We ran r2SCAN+SOC on Ti6PtAl [Pm-3] and found that its E$_{form}$ is -0.47 eV atom⁻¹.